Within GGA-PBEsol, interstitial O at the hcp Ru (12 -10 -2 3)/(-4 -6 10 13) asymmetric 53° boundary (site ranked 3 of 161 from the most stable by a learned potential, 0.77 solute atoms per nm²) (remark: not checked against measurements) is found to have an E_seg relative to the most stable site in bulk Ru (negative if bound) of -2.49 eV.